Computed values

crystal, case, method, remark, "log k (base 10, s⁻¹) referenced to the adsorbed state, T = 800 °C", "log k (base 10, s⁻¹) referenced to the adsorbed state, T = 1000 °C"
clean Si(111)-(2×2) with adatoms, "reaction Ge2H6(g) → GeH3* + GeH3* (dissociative adsorption; GeH3 goes to the Si rest atom and GeH3 to the Si adatom) at an adatom and the nearest rest atom (bare Si and bare Si), A = 1.54 nm² per surface cell", transition-state theory on rev-vdW-DF2//r2SCAN+rVV10, r2SCAN+rVV10 missed its lab check on barriers, 9.5, 9.9